DFT results

rhombohedral intermetallic YSc2Rh4Zn [#166] by r²SCAN → ΔE_f -0.9 eV per atom